A Cd vacancy (VCd) in ordered Mg0.125Cd0.875Te (No. 216) (Wyckoff site 4b, x = 0.5, y = 0.5, z = 0.5) was studied in r²SCAN+rVV10 with HSE06 band edges (remark: further charges may be stable), where its zero-phonon line (ZPL) for electron capture at q = -1 equals 1.03 eV, its E_rel (e⁻ capture at q = -1) equals 0.32 eV, its average phonon energy ⟨ħω⟩ for electron trapping at a defect of charge -1 equals 11 meV, its S (Huang–Rhys, lower bound) for e⁻ capture at q = -1 equals 29.7, its classical barrier for nonradiative electron capture in the -1 charge state equals 0.41 eV and its luminescence peak if a centre of charge -1 captures an electron radiatively equals 0.72 eV.